DFT results

crystal; functional; remark; z(H) − z(outer atomic plane), charge state q = -2 [angstrom]; Bader net charge on hydrogen in charge state -2 [e]
H-adatom-decorated Cr_Mo in isolated 1L 2H-MoTe2; HSE06; "the same atoms are lower as another defect; such sites, shapes and spins missed their lab check"; 1.34; -0.27